With PET-OMat-S (machine-learned potential), we obtain for europium digermanide (P-3m1, #164) a formation energy of -0.56 eV per atom.
Calculations on AuLi$_3$ (P4/mmm, #123) with GGA-PBE yield a formation energy of 0.06 eV per atom.
Calculations on Ge$_2$Si$_3$C$_3$Sn$_2$ (R3m, #160) with r²SCAN (remark: doubtful: it includes the strain energy of another functional's geometry) yield a formation energy of 0.41 eV per atom.
Calculations on Al3B3N5P (P3m1) with SCAN (remark: doubtful: it includes the strain energy of another functional's geometry) yield a formation energy of -0.50 eV per atom.
Calculations on Ru2Cl3Br3 (Pm) with PBE+D3(BJ) yield a formation energy of -0.58 eV per atom.
Calculations on tungsten hemiboride (I4/mcm, #140) with r²SCAN yield a formation energy of -0.26 eV per atom. As measured, it has a formation enthalpy of -65.3 kJ/mol (tetragonal C16 CuAl2-type, 298 K).
Calculations on lanthanum lutetium oxide (P3m1, #156) with rSCAN (remark: doubtful: it includes the strain energy of another functional's geometry) yield a formation energy of -3.75 eV per atom.
With GGA-PBE, we obtain for TmIrNiAs$_2$ (P4/nmm, #129) a formation energy of -0.67 eV per atom.
Calculations on PbGe$_3$ (R3m, #160) with LAK yield a formation energy of 0.18 eV per atom.
Calculations on MgCu$_2$O$_3$ (Cmc2$_1$, #36) with GGA-PBEsol yield a formation energy of -1.19 eV per atom.
With PET-OMat-S (machine-learned potential), we obtain for Cu2GaAlSe4 (I-4) a formation energy of -0.55 eV per atom.
Calculations on PbCaTi2O6 (P4/mmm) with GGA-PBE yield a formation energy of -2.69 eV per atom.
Calculations on LiNbO3-type ZnSnO3 (R3c) with GGA-PBEsol yield a formation energy of -1.61 eV per atom.
With DFT-LDA, we obtain for Te$_2$MoO$_9$ (P4/mmm, #123) (remark: doubtful) a formation energy of -1.45 eV per atom.
Calculations on Cd$_3$S$_2$Se (P3m1, #156) with GGA-PBE yield a formation energy of -0.66 eV per atom.
Calculations on Rb$_2$VI$_6$O$_{18}$ (P-1, #2) with PBE+U yield a formation energy of -1.22 eV per atom.